DFT results

Ba3In2O3Se3 (space group Imm2) by MACE-MPA-0 (machine-learned potential) => formation energy from the elements -1.65 eV per atom
GeSiO4 (space group I41md) by DFT-LDA (remark: doubtful: it includes the strain energy of another functional's geometry) => formation energy from the elements -2.57 eV per atom
ordered Cd0.25Mg0.75S (space group P4mm) by SevenNet-l3i5 (machine-learned potential) (remark: doubtful: it includes the strain energy of another functional's geometry) => formation energy from the elements -0.86 eV per atom
GaBSb2 (space group P-4m2) by PET-OMAD-S (machine-learned potential) => formation energy from the elements 0.25 eV per atom